RPBE//r2SCAN+rVV10 gives the reaction O-Sc(C5H5)2* + H2O → O-Sc(C5H5)(OH)* + CpH (co-reactant's ligand exchange; following O-H* + ScCp3 → O-Sc(C5H5)2* + CpH; the grafted Sc is bonded to one O and one OH of the surface) on α-cristobalite SiO₂(101) with a single-silanol surface concentration of 4.9 × 10¹⁴ cm⁻² (periodic cell with a 1.63 nm² cross section) (remark: r2SCAN+rVV10 missed its lab check on barriers; the path ends above the lowest product, and the step's own rise may be far lower) an overall energy barrier including desorption (largest rise from any state to a subsequent one) of 0.97 eV. RPBE ΔSCF on r2SCAN+rVV10 geometries gives an N atom (bonded to 2 C and Hf, and to Si of the surface; one of 2 alike) of intact adsorbed Hf(NMe2)4 on bare NiSi(010), in the setting Pnma, whose b is the shortest axis (coverage 0.44 per nm²) (remark: its lab check passed, but had no case like this; the thin slab distorts; the surface is metastable, as it has a lower form; partly dissociated, with a bond stretched by over 18%) a N 1s core-level binding energy relative to E_F (calibrated against one experimental peak) of 399.05 eV. r2SCAN meta-GGA predicts that a Ga atom (bonded to 4 O; 3.90 Å from the defect) at an O vacancy with one H 2.2 Å away (charge -1; as H on metal; the missing O was bonded to 2 Ga and 1 Zn; the metals nearest to the vacant site are Ga at 1.2 Å, Zn at 1.9 Å, Ga at 2.4 Å, Ga at 2.7 Å and Zn at 3.1 Å) in amorphous oxide of Ga and Zn in the atomic ratio 2:1 (remark: such values missed their lab check; a learned potential made the glass; metals trap two of the electrons) has a C_Q(⁷¹Ga) of 26.7 MHz and an asymmetry parameter η of the electric field gradient tensor of 0.44. PBEsol on r2SCAN geometries predicts that the recoil ejection of ZnCl from the surface of reconstructed amorphous InGaZnO₄ with OH, plus 3.4 HCl per nm² (COM kick to ZnCl along the outward normal, 2 Zn-O bonds to slab, group's Zn at depth 1.08 Å from topmost atom, A_cell = 1.16 nm², T = 0 K) (remark: not checked against measurements; a learned potential made the glass) has a rigid separation energy of neutral ZnCl from the surface (no atoms relaxed) of 5.96 eV. PBE0-D3(BJ)/SMD//B3LYP-D4 with no outer waters predicts that the aqueous conversion of [Co(H3SiO4)(OH)(H2O)4]⁺ (octahedral, singlet, ligand bound by 1 O, protonated at O ×3) to [Co(H3SiO4)(OH)(H2O)4]⁺ (octahedral, quintet, ligand bound by 1 O, protonated at O ×3) (ligand, in any protonation state: silicate) (remark: not checked against measurements) has a ΔG⦵ at 25 °C of -31.7 kJ mol⁻¹. LAK on r2SCAN geometries gives an O atom (bonded to 1 In and 2 Ga; 2.58 Å from the defect) at an O vacancy (charge 0; the missing O was bonded to 1 In, 1 Ga and 2 Zn; nearest metals Ga at 1.6 Å, In at 1.6 Å, Zn at 2.7 Å, Zn at 2.9 Å and Ga at 3.1 Å) in amorphous mixed oxide of indium, gallium and zinc in the atomic proportions 1:1:2 (remark: such values missed their lab check; a learned potential made the glass) a ¹⁷O quadrupole coupling C_Q (eQV_zz/h) of 5.70 MHz. transition-state theory on r2SCAN+rVV10 with PBEsol's prefactor predicts that one Au adatom at the A step of Zr(0001), the step with a square microfacet (remark: this method missed its lab check on barriers; the slab's magnetism may be an artefact; only a scale, as the barrier is under 3 kT) has an intralayer hop rate per path on the terrace, 400 °C of 7.7e+10 s⁻¹. optB88-vdW//rev-vdW-DF2 gives the reaction N2H4* → NH2NH* + H* on Mo(321) precovered with 3.6 N(CH3)2 per nm² (1.11 nm² cell) (remark: the same calculation in rev-vdW-DF2 missed its lab check on clean surfaces' barriers; any barrier to entering the layer is left out) a saddle-point energy with respect to the gaseous reactant of -0.64 eV. HSE06 ΔSCF on r2SCAN geometries gives a Ga atom (neighbours O at 1.83, 1.85 and 1.91 Å; H at 1.59 Å; nearest metal Zn at 3.08 Å; 1.59 Å from the defect) at interstitial H (charge -1; as H on metal; nearest metals Ga at 1.6 Å, In at 2.3 Å, Zn at 2.7 Å, In at 2.8 Å and In at 3.3 Å) in amorphous mixed oxide of indium, gallium and zinc in the atomic proportions 3:2:1 (remark: not checked against measurements; a learned potential made the glass; usually not the lowest form at this charge; without the cell's charged background, about 0.2 eV higher per unit of positive charge) a gallium 2p core-level binding energy minus its mean value in the film without defects of -0.18 eV. RPBE on r2SCAN geometries gives La interstitial in a-NbN (relaxation started from the biggest holes in the network, averaged over sites) (remark: the same calculation in r2SCAN missed its lab check; a learned potential made the glass; other atoms move most in some hops; single hops understate the barrier to diffusion) a minimum migration energy for one hop of 1.75 eV. rev-vdW-DF2 with HSE06 band edges gives a substitutional Zr impurity at the Zn site (Zr(Zn)) in ordered Mg₀.₂₅Zn₀.₇₅Se in P-43m (atomically ordered alloy, each species in equilibrium with its pure elemental phase) (remark: not checked against measurements) an energy of defect formation with the Fermi level at the gap centre of -0.02 eV and a favored charge state for the Fermi level at the gap center of 2 e. HISS predicts that substitutional In (In(C)) in cubic diamond (carbon) (spin-polarized, total moment 1 μB at charge state 0 and 0 μB at charge state -1) (remark: such values missed their lab check) has a PL band width W(0 K) for electron capture by the 0 state of 0.33 eV and a full width at half maximum of the emission band at 0 K for hole capture at charge -1 of 0.31 eV. LC-ωPBE-D3(BJ)/SMD//B3LYP-D4 predicts that the aqueous cleavage of the Si-Si bond of SiF3-SiH2BH3⁻ (a cluster model of boron-doped silicon) by water (3 further explicit waters, in pure water, associative path) (remark: this method missed its lab check) has a Gibbs energy change ΔG for forming the prereaction complex from the separated reactants at 25 °C of 25.2 kJ mol⁻¹, a Gibbs activation energy ΔG‡ of TS1 measured from the separate reactants (2 H transfers with formation of the Si-O bond, 25 °C) of 59.7 kJ mol⁻¹, a Gibbs free energy of the intermediate (adduct) relative to the separated reactants at 25 °C of 40.5 kJ mol⁻¹, a ΔG(separated reactants → TS2) at 25 °C (H transfer with Si–Si bond breaking) of 142.8 kJ mol⁻¹ and a ΔG_PC relative to isolated reactants (T = 25 °C) of -69.4 kJ mol⁻¹. PBEsol ΔSCF on HSE06 geometries predicts that a Si atom (bonded to 1 H at 1.49 Å and 3 Si at 2.31 to 2.33 Å; bonded to the added H; 2.1 Å into the Si from the interface) at a Si vacancy with added H (charge 0; spin moment 1 μB; 3.0 Å into the Si from the interface) in a stack of model structure 3 for the SiO₂-on-Si(001) system (remark: atoms' shifts narrowly missed their lab check; one small model of the interface; atoms move off their sites; the frozen core made Si's shifts 12% too large in test molecules) has an initial-state term of the Si 2p XPS chemical shift, measured from the mean peak position within the Si layer of the defect-free model of -0.45 eV and a Si 2p BE shift due to core-hole screening, relative to the mean line inside the Si in the absence of the defect of 0.25 eV. ωB97M-V//ωB97X-D3(BJ) gives the gas-phase protolysis HfCl4 + HBr → HfBrCl3 + HCl (remark: this method missed its lab check on activation energies) a Δ‡H at 298 K (singlet PES, referenced to separated reactants) of 26.2 kJ mol⁻¹. LAK on r2SCAN geometries predicts that an In atom (bonded to 5 O; 3.43 Å from the defect) at an O vacancy holding one H (charge +1; as H on metal; the missing O was bonded to 2 Ga and 1 Zn; nearest metals Ga at 1.7 Å, Zn at 2.1 Å, Ga at 2.8 Å, Zn at 2.9 Å and In at 3.4 Å) in amorphous mixed oxide of indium, gallium and zinc in the atomic proportions 2:1:2 (remark: such values missed their lab check, which had only other elements; a learned potential made the glass; includes a lasting rearrangement of the glass) has a ¹¹⁵In quadrupole coupling C_Q (eQV_zz/h) of 105 MHz. HISS + one-dimensional multiphonon theory with HSE06 coupling gives the Sc–Sc complex (Sc(Si)–Sc(Si)) in 4H-silicon carbide (Si(k) and Si(k) sites, total magnetization 0 μ_B (q = 0) and 1 μ_B (q = -1), metastable structure at q = -1) (remark: the spin is unsure; may be a broken-symmetry spin state; from an extrapolated curve; near or past the s-wave limit, so it only shows fast capture; such values missed their lab check badly, and real capture can be far faster) a hole capture cross-section σ_p at 300 K via direct multiphonon emission, defect charge q = -1 before capture of 1.2e-13 cm². optB88-vdW//rev-vdW-DF2 gives the reaction HI* → H* + I* on Ru(0001) precovered with 6.9 Cl per nm² (1.02 nm² cell) (remark: not checked against measurements) a ΔE_r (each adsorbed species calculated separately) of -1.14 eV. r2SCAN on HSE06 geometries gives Zr on Y's site next to Zr on Y's site in cubic Y2O3 in Ia-3 (charge -1, spin 1/2, on the Y site with 6 O at a mean 2.28 Å and the Y site with 6 O at a mean 2.28 Å, about C1 symmetry, nucleus: Zr with 6 O at 2.16 to 2.26 Å, part of the defect and with the most spin) (remark: hardly checked against measurements for such a metal; the orbital term is left out, and may be large; the isotropic part lacks core polarization; in a test radical the isotropic part was over 25% off the all-electron value) an axial hyperfine parameter b of ⁹¹Zr (defined by A∥ = a + 2b) of -8.88 MHz. ωB97M-V//r2SCAN+rVV10 gives the reaction NH3 → NH2* + H* (dissociative adsorption) on bare InAs(110) surface (1.57 nm² slab cell) (remark: not checked against measurements) a precursor-state adsorption energy before reaction (negative = bound) of -1.16 eV, a product energy referenced to the separated reactants of 0.50 eV and an energy of reaction from isolated reactants to product, at the best site identified of 0.15 eV. rev-vdW-DF2 gives cyclo[CH₂CH₂CH₂CH₂CH] adsorbate on the Si-terminated (110) surface of Mo₅Si₃ (remark: this method missed its lab check) a formation energy referenced to gas-phase CH₄ and H₂ of 3.30 eV. r2SCAN+rVV10 gives boron nitride (BN) in P6₃/mmc (hexagonal layered structure stretched along [2-1-10], all other stress components relaxed) (remark: past the first instability in r2SCAN+rVV10) a bond distance r_B–N (bond with the largest elongation, ε_tensile = 40%) of 1.880 Å. PBEsol ΔSCF on r2SCAN+rVV10 geometries gives an O atom (bonded to H and P; donating an H bond to O; one of 2 alike) of intact adsorbed BuPO3H2 on hydroxylated monoclinic ZrO₂(-111) surface (4.5 bridging OH/nm²) (adsorbed at an areal density of 0.75/nm²) (remark: not checked against measurements; at best metastable, as a reacted form is lower) a core-level O 1s binding-energy shift (relative to O bonded to H and P in gaseous BuPO3H2) of -2.17 eV. r2SCAN+rVV10 gives the band of the wag of NH2 bonded to Hf and Si (the lower in wavenumber of 2 such; one mode per cell) at the reacting site before the step N-HfCl(NH2)2* + NH3 → N-Hf(NH2)3* + HCl (earlier: HfCl4 binds at N-H and loses Cl as HCl, then NH3 replaces the grafted group's Cl with NH2, releasing HCl (twice)) on β-Si₃N₄(0001) with NH₂ and NH coverages of 6.0 and 6.0 nm⁻² (lateral cell size 1.5 nm²) (remark: such values missed their lab check in r2SCAN+rVV10) a harmonic vibrational wavenumber ν̃ of 834 cm⁻¹ and a vibrational wavenumber in the harmonic approximation with hydrogen exchanged for deuterium of 655 cm⁻¹. HSE06 on r2SCAN+rVV10 geometries predicts that Hf₀.₅Zr₀.₅O₂ in the monoclinic P21/c phase (coherent with the (101) plane of the polar phase at -3% biaxial strain, in its own most stable orientation, one SQS supercell (Hf₁₆Zr₁₆O₆₄)) (remark: not checked against measurements; the monoclinic phase is strongly distorted) has a relative energy (polar Pca2_1 film = 0) of -42.6 meV per formula unit. r2SCAN meta-GGA predicts that a Zn atom (bonded to 4 O; 3.32 Å from the defect) at an O vacancy holding one H (charge -1; as H on metal; the missing O was bonded to 1 In and 2 Zn; nearest metals Zn at 1.6 Å, Zn at 1.8 Å, In at 1.8 Å, In at 2.8 Å and Zn at 2.8 Å) in amorphous mixed oxide of indium, gallium and zinc in the atomic proportions 1:1:4 (remark: such values missed their lab check; a learned potential made the glass; metals trap two of the electrons, and in HSE06 such forms are almost never as stable as charge +1) has a ⁶⁷Zn C_Q of 12.5 MHz and an asymmetry parameter η of the electric field gradient tensor of 0.52. harmonic transition-state theory on RPBE//rev-vdW-DF2 gives the surface reaction HCOOH(ads) → CHOH(ads) + O(ads) on Rh(111) precovered with 1.9 ethylcyclopentadienyl groups per nm² (simulation cell of 1.57 nm² in the surface plane) (remark: any barrier to entering the layer is left out) a log10 of the reactive uptake coefficient at 300 °C, excluding site blocking by the layer of -13.2. r2SCAN meta-GGA predicts that argon segregated at the Mo(001)∥TiN(001) coincidence interface (solute at its lowest-energy site, one per 0.79 nm², with TiN strained -0.7% and -0.7% to fit a 8:9 surface-cell match at 45° rotation) (remark: an idealized interface, with no sites tried inside the TiN) has a minimum Ar-Ti distance from the solute of 2.41 Å, a minimum Ar-Mo distance from the solute of 2.91 Å, a minimum Ar-N distance from the solute of 2.91 Å, a Bader partial charge of the Ar impurity atom of -0.18 e and an atomic volume of the Ar solute (Voronoi) of 19.4 Å^3. TASK on r2SCAN geometries gives ZnSe (F-43m) with Li on 3.12% of the Zn sites (6.9×10²⁰ cm⁻³) (periodic array of neutral dopants, at the undoped r2SCAN lattice, no spin-orbit coupling) (remark: not checked against measurements) a zone-folding-corrected Fermi velocity ratio v_F(doped)/v_F(undoped band) of 0.96, a spectral weight retained by the unfolded band at E_F of 96 %, a Li-derived fraction of the band at the Fermi level E_F of 0.4 % and a contribution of the replaced host atom to the band at the Fermi surface before doping of 0.7 %. HSE06 ΔSCF on r2SCAN geometries predicts that a Zn atom (neighbours O at 1.95, 1.96, 2.01 and 2.06 Å; nearest metal Zn at 3.00 Å) in amorphous mixed oxide of indium, gallium and zinc in the atomic proportions 1:2:1 (defect-free, melt-quenched sample 8) (remark: not checked against measurements; a learned potential made the glass) has a zinc 2p core-level binding energy minus its mean value in the film without defects of 0.19 eV. PBE0-D3(BJ)/SMD//B3LYP-D4 predicts that the aqueous cleavage of the Zr-O bond of Zr(OH)F2-OZr(OH)3 (a cluster model of ZrO2) by acid hydrolysis with H3O⁺ (3 further explicit waters, etchant at 1 mol/L, hydrolysis) (remark: this method missed its lab check; includes the metal's uptake of water; the metal may hold too few waters; forms with a further bridge, which can be much lower, were left out) has a Gibbs energy change ΔG for forming the prereaction complex from the separated reactants at 25 °C of -90.5 kJ mol⁻¹, a G(TS) − ΣG(isolated reactants) for Zr–O bond cleavage at 25 °C of -40.2 kJ mol⁻¹ and a ΔG_PC relative to isolated reactants (T = 25 °C) of -66.0 kJ mol⁻¹. r2SCAN meta-GGA gives an In atom (bonded to 5 O; 3.09 Å from the defect) at interstitial H (charge +1; as a hydroxyl; nearest metals Ga at 2.4 Å, In at 2.6 Å, Zn at 2.9 Å, In at 3.1 Å and In at 3.2 Å) in amorphous mixed oxide of indium, gallium and zinc in the atomic proportions 5:1:6 (remark: not checked against measurements; a learned potential made the glass; without the cell's charged background, about 0.2 eV higher per unit of positive charge; with the core hole its sign may differ) an initial-state In 1s core-level binding energy shift relative to the In average in the defect-free film of -0.02 eV and a ΔE_B(In 1s, initial state) with respect to the same site in the defect-free cell of -0.19 eV.